vdW-DF2 predicts that HfRh (Pm-3m) has a μ_spin(Rh) of 0.00 μB. r²SCAN+rVV10 predicts that CsCl-type HoRh (remark: 4f moments left out) has a μ_spin(Rh) of 0.00 μB.